Within DD-r2SCANH with spin-orbit coupling, trigonal SrMgAsH (P3m1) is found to have an energy by which the lowest direct gap exceeds the band gap with the DD-r2SCANH functional of 0.78 eV.
rhombohedral K2NbSbO6 (R-3m) was studied in r²SCAN, where its mass density equals 5.13 g/cm³ and its cohesive energy (E_coh) equals 5.03 eV atom⁻¹.
orthorhombic Mg3Pd3Sn2Ge (Imm2) was studied in r²SCAN, where its mass density equals 6.47 g/cm³, its decomposition energy (negative if stable) equals 52 meV per atom, its cohesive energy (E_coh) equals 3.60 eV atom⁻¹ and its Fermi-level density of states equals 0.41 per eV per atom.
Within r2SCAN+rVV10 with independent particles and HSE06's gap, at long wavelengths, monoclinic WO(P2O7) (C2/m) is found to have a Δn(ω→0) in the IPA of 0.105 and an index of refraction n(λ → ∞) at the independent-particle level of 1.87.
Within r²SCAN, rhombohedral Cs2RbCu3P2 (R-3m) is found to have a mean atomic volume of 28.3 Å^3/atom.
Within r2SCAN+rVV10, Li6ZnSi3 (P-6m2) is found to have a plasma frequency maximized over polarization directions of 4.06 eV and a plasma frequency anisotropy (ω_p,max − ω_p,min) of 3.05 eV.
TiReAl (I4mm) was studied in GGA-PBEsol, where its E_f equals -0.41 eV atom⁻¹.
monoclinic LiSc(CN2)2 (P2/m) was studied in r2SCAN+rVV10, where its lowest optical phonon frequency equals 157 cm-1, its highest zone-centre phonon wavenumber with the longitudinal-optical (LO) correction equals 2261 cm-1 and its combined spectral width of the hyperbolic regions equals 585 cm-1.